formula; symmetry; functional; highest polar LO phonon frequency [1/cm]
WMoO6; Amm2; r²SCAN; 998
NaZnAs; P4/nmm; r²SCAN; 237